First-principles data

MgMnCo2 [P4/mmm], -2.25% biaxial strain in the (001) plane
functional: HSE06
remark: doubtful: it relaxed to a cell whose proportions differ from the given one's by over 8%
lowest optical phonon at the zone centre (negative if imaginary): 115.2 cm⁻¹

10H-ZnS [#186], under biaxial strain of +1.5% in the (11-20) plane
functional: GLLB-SC
calculated smallest direct gap: 3.424 eV
measured: unstrained ZnS (zincblende, F-43m): band gap = 3.8 eV (direct)